Calculated properties

At the r²SCAN level, an O atom (bonded to 1 In and 3 Zn; 3.05 Å from the defect) at interstitial H (charge +1; as a hydroxyl; nearest metals Zn at 2.4 Å, In at 2.6 Å, In at 2.7 Å, In at 2.8 Å and Zn at 2.8 Å) in amorphous In-Zn oxide (In:Zn = 5:1) (remark: not checked against measurements; a learned potential made the glass; without the cell's charged background, about 0.2 eV higher per unit of positive charge; with the core hole its sign may differ) shows an initial-state O 1s binding-energy shift (relative to its element's mean in the defect-free film) of 0.29 eV and an initial-state O 1s binding-energy shift (relative to the same atom without the defect) of 0.05 eV. According to r²SCAN, an O atom (bonded to 2 In and 1 Zn; 3.66 Å from the defect) at interstitial H (charge +1; as a hydroxyl; nearest metals Zn at 2.4 Å, Zn at 2.4 Å, In at 2.6 Å, Ga at 2.7 Å and In at 2.9 Å) in amorphous indium gallium zinc oxide with an atomic ratio of In:Ga:Zn = 5:1:6 (remark: not checked against measurements; a learned potential made the glass; without the cell's charged background, about 0.2 eV higher per unit of positive charge; with the core hole its sign may differ) has an initial-state O 1s binding-energy shift (relative to its element's mean in the defect-free film) of -0.04 eV and an initial-state O 1s binding-energy shift (relative to the same atom without the defect) of 0.03 eV. According to r²SCAN, an O atom (bonded to 2 In and 1 Ga; 2.57 Å from the defect) at two interstitial H from a split H2 (charge 0; as one H on metal and a hydroxyl; the metals nearest to either H are In at 1.8 Å, Ga at 2.3 Å, In at 2.7 Å, In at 2.7 Å and In at 2.8 Å) in amorphous In-Ga oxide (In:Ga = 1:1) (remark: not checked against measurements; a learned potential made the glass; with the core hole its sign may differ) has an initial-state O 1s binding-energy shift (relative to its element's mean in the defect-free film) of -0.24 eV and an initial-state O 1s binding-energy shift (relative to the same atom without the defect) of -0.64 eV. At the r²SCAN level, an O atom (bonded to 1 In and 3 Zn; 3.55 Å from the defect) at an O vacancy holding one H (charge +1; as H on metal; the missing O was bonded to 2 In and 1 Zn; nearest metals Zn at 2.0 Å, In at 2.1 Å, In at 2.5 Å, Zn at 2.8 Å and Zn at 3.2 Å) in non-crystalline In-Zn oxide of metal composition In:Zn = 1:5 (remark: not checked against measurements; a learned potential made the glass; without the cell's charged background, about 0.2 eV higher per unit of positive charge; with the core hole its sign may differ) shows an initial-state O 1s binding-energy shift (relative to its element's mean in the defect-free film) of -0.05 eV and an initial-state O 1s binding-energy shift (relative to the same atom without the defect) of 0.07 eV. At the r²SCAN level, an O atom (bonded to 3 Ga; 3.81 Å from the defect) at interstitial H (charge -1; as a hydroxyl; nearest metals Ga at 2.5 Å, Ga at 2.5 Å, Ga at 2.7 Å, Ga at 2.9 Å and Ga at 3.1 Å) in glassy Ga₂O₃ (remark: not checked against measurements; a learned potential made the glass; metals trap two of the electrons; without the cell's charged background, about 0.2 eV higher per unit of positive charge; with the core hole its sign may differ) shows an initial-state O 1s binding-energy shift (relative to its element's mean in the defect-free film) of -0.05 eV and an initial-state O 1s binding-energy shift (relative to the same atom without the defect) of -0.30 eV. At the r²SCAN level, an O atom (bonded to 3 In and 1 Zn; 2.71 Å from the defect) at an O vacancy with one H 2.9 Å away (charge -1; as H on metal; the missing O was bonded to 3 In and 1 Zn; the metals nearest to the vacant site are In at 1.9 Å, In at 2.1 Å, Zn at 2.2 Å, In at 2.2 Å and In at 3.6 Å) in amorphous indium gallium zinc oxide with an atomic ratio of In:Ga:Zn = 4:1:1 (remark: not checked against measurements; a learned potential made the glass; it may ionize in a larger cell; metals trap two of the electrons, and in HSE06 such forms are almost never as stable as charge +1; without the cell's charged background, about 0.2 eV higher per unit of positive charge; with the core hole its sign may differ) shows an initial-state O 1s binding-energy shift (relative to its element's mean in the defect-free film) of 0.16 eV and an initial-state O 1s binding-energy shift (relative to the same atom without the defect) of -0.02 eV. According to r²SCAN, an O atom (bonded to 1 Ga and 2 Zn; 2.75 Å from the defect) at an O vacancy holding two H (charge 0; as two H on metals; the missing O was bonded to 1 Ga and 3 Zn; nearest metals Ga at 1.6 Å, Zn at 2.1 Å, Zn at 2.2 Å, Zn at 3.0 Å and Zn at 3.5 Å) in amorphous Ga-Zn oxide (Ga:Zn = 1:5) (remark: not checked against measurements; a learned potential made the glass; includes a lasting rearrangement of the glass; with the core hole its sign may differ) has an initial-state O 1s binding-energy shift (relative to its element's mean in the defect-free film) of -0.16 eV and an initial-state O 1s binding-energy shift (relative to the same atom without the defect) of 0.20 eV. According to r²SCAN, an O atom (bonded to 1 Ga and 2 Zn; 2.76 Å from the defect) at an O vacancy holding two H (charge +2; as one H on metal and a hydroxyl; the missing O was bonded to 1 Ga and 3 Zn; nearest metals Ga at 1.7 Å, Zn at 2.1 Å, Zn at 2.3 Å, Zn at 2.9 Å and Ga at 3.4 Å) in non-crystalline Ga-Zn oxide of metal composition Ga:Zn = 1:2 (remark: not checked against measurements; a learned potential made the glass; without the cell's charged background, about 0.2 eV higher per unit of positive charge; with the core hole its sign may differ) has an initial-state O 1s binding-energy shift (relative to its element's mean in the defect-free film) of -0.34 eV and an initial-state O 1s binding-energy shift (relative to the same atom without the defect) of 0.10 eV. According to r²SCAN, an O atom (bonded to 2 In and 1 Ga; 3.65 Å from the defect) at interstitial H (charge -1; as a hydroxyl; nearest metals Zn at 2.2 Å, In at 2.4 Å, In at 2.6 Å, In at 2.8 Å and Ga at 3.3 Å) in amorphous In-Ga-Zn oxide (In:Ga:Zn = 2:3:1) (remark: not checked against measurements; a learned potential made the glass; metals trap two of the electrons, and in HSE06 such forms are almost never as stable as charge +1; without the cell's charged background, about 0.2 eV higher per unit of positive charge; with the core hole its sign may differ) has an initial-state O 1s binding-energy shift (relative to its element's mean in the defect-free film) of -0.31 eV and an initial-state O 1s binding-energy shift (relative to the same atom without the defect) of -0.46 eV. According to r²SCAN, an O atom (bonded to 2 In, 1 Ga and 1 Zn; 2.75 Å from the defect) at an O vacancy holding one H (charge -1; as H on metal; the missing O was bonded to 1 In, 2 Ga and 1 Zn; nearest metals Ga at 1.6 Å, Ga at 1.6 Å, Zn at 2.1 Å, In at 2.1 Å and In at 3.7 Å) in amorphous indium gallium zinc oxide with an atomic ratio of In:Ga:Zn = 2:1:1 (remark: not checked against measurements; a learned potential made the glass; it may ionize in a larger cell; metals trap two of the electrons, and in HSE06 such forms are almost never as stable as charge +1; without the cell's charged background, about 0.2 eV higher per unit of positive charge; with the core hole its sign may differ) has an initial-state O 1s binding-energy shift (relative to its element's mean in the defect-free film) of -0.12 eV and an initial-state O 1s binding-energy shift (relative to the same atom without the defect) of -0.17 eV. According to r²SCAN, an O atom (bonded to 3 Ga; 3.36 Å from the defect) at an O vacancy (charge +2; the missing O was bonded to 2 Ga; nearest metals Ga at 1.6 Å, Ga at 2.7 Å, Zn at 2.8 Å, Ga at 3.1 Å and In at 3.5 Å) in amorphous In-Ga-Zn oxide (In:Ga:Zn = 1:3:2) (remark: not checked against measurements; a learned potential made the glass; includes a lasting rearrangement of the glass; without the cell's charged background, about 0.2 eV higher per unit of positive charge; with the core hole its sign may differ) has an initial-state O 1s binding-energy shift (relative to its element's mean in the defect-free film) of 0.49 eV and an initial-state O 1s binding-energy shift (relative to the same atom without the defect) of 0.03 eV. According to r²SCAN, an O atom (bonded to 1 In and 2 Ga; 2.98 Å from the defect) at interstitial H (charge -1; as H on metal; nearest metals Ga at 1.8 Å, In at 1.9 Å, Ga at 2.2 Å, Ga at 3.2 Å and Ga at 3.3 Å) in amorphous indium gallium zinc oxide with an atomic ratio of In:Ga:Zn = 1:4:1 (remark: not checked against measurements; a learned potential made the glass; usually not the lowest form at this charge; includes a lasting rearrangement of the glass; without the cell's charged background, about 0.2 eV higher per unit of positive charge; with the core hole its sign may differ) has an initial-state O 1s binding-energy shift (relative to its element's mean in the defect-free film) of -0.16 eV and an initial-state O 1s binding-energy shift (relative to the same atom without the defect) of -0.05 eV.